First-principles data

amorphous GeS2, reaction Ge-S + H2O → Ge-OH + H-S of one molecule with one Ge-S bond, at one 2.22 Å bond picked as typical, with the attacked Ge bonded to 4 S, and the leaving S to 2 Ge at an angle of 100° to the bond, at the transition state
functional: r²SCAN+rVV10
remark: a learned potential made the glass; a higher saddle may lie on the way
partial charge of the attacked germanium from Bader analysis: 1.60 e
q<sub>Bader</sub>(leaving S): -0.86 e
atoms-in-molecules (AIM) net charge of the molecule's oxygen: -1.28 e
Bader charge q(H) of the transferred atom: 0.64 e